First-principles data

Si: the Si(001) surface with 1 As, 1 Si and 2 H added, structure b66d82
functional: r2SCAN meta-GGA
energy from the start: -2.90 eV

HfO2: polar orthorhombic HfO2 with 3 O removed, in charge state +2, structure 221faf
functional: PBEsol
energy from the start: 1.07 eV